Calculations on cubic Sc2RuCo (Fm-3m) with HSE06 yield a calculated energy gap of 0.00 eV.
Calculations on ZnGa2S2Se2 (P1) with PBEsol yield a calculated energy gap of 1.74 eV.
With vdW-DF3-opt2, we obtain for orthorhombic YNiGa2 (Cmcm) a calculated energy gap of 0.00 eV.
Calculations on hexagonal SnSiO4 (P63) with HSE06 yield a calculated energy gap of 5.07 eV.
Calculations on the (100) surface plane of tetragonal LaHf2Ir2 (I4/mmm) (8.9 Å thick film) with LDA yield a calculated energy gap of 0.00 eV.
With HSE06, we obtain for Ti5C4O (Immm) a calculated energy gap of 0.00 eV.
With PBEsol, we obtain for a slab model of the (10-10) surface of Sc2InN (ca. 14 Å thick, in the ordered crystal's own setting, outermost In sites occupied by Tl) a calculated energy gap of 0.00 eV.
Calculations on the (010) surface plane of monoclinic Mg2Cd3STe4 (Cm) (9.0 Å thick film) with HISS+SOC yield a calculated energy gap of 2.83 eV.